Simulation summary

In4TeSeS2 (R3m), +3.38% shear strain between [1-100] and [0001] by PBE+D3(BJ) (remark: doubtful: the gap is so narrow that the bands may be inverted) => harmonic mean of the directional hole effective masses 0.679 m0
tetragonal RhAuPb4 (I422, no. 97), uniaxial strain ∥ [110]: +0.8% by DFT-PBEsol => average volume per atom 23.4 Å3/atom
1T-HfS2 (P-3m1, no. 164), (0001) biaxial strain, ε = +3% by DFT (LDA) => calculated smallest direct gap 1.555 eV
Sn3PbO4, freestanding sheet, +1.6% in-plane uniaxial strain perpendicular to the shortest lattice vector, other dimensions fixed by DFT-PBEsol => mean nearest-neighbour distance 2.228 Å, thickness t measured between outermost atomic centres 2.418 Å, distance from lead to the closest atom in its first coordination shell 2.334 Å, d_max from Pb to its first coordination shell 2.334 Å
tetragonal CsNaPdI2Br4 (I-4m2, no. 119), at 1.5 GPa by r²SCAN+D3(BJ)-ATM => average volume per atom 31.6 Å3/atom
orthorhombic Nb2V2CN3 (Imm2, no. 44), uniaxial strain ∥ [001]: -1.5% by DFT-r2SCAN => electronic DOS in a window of about ±0.2 eV centered on the Fermi energy 0.490 states/eV per atom, elastic strain energy 3.239 meV atom⁻¹, longitudinal stress in uniaxial tension (+) or compression (−) -6.930 GPa
ZrHfGeN (R3m), +3% uniaxial strain along [0001] by PET-OMat-S (machine-learned potential) => average volume per atom 15.9 Å3/atom
TaN (I41md), -1.5% biaxial strain in the (110) plane by PBEsol0 (remark: doubtful: the step to a band edge, which was taken from another method's bands, may not hold here) => calculated bandgap energy 1.75 eV [measured: unstrained TaN (ε, hexagonal, P-62m): band gap = 0 eV (a metal, no gap)]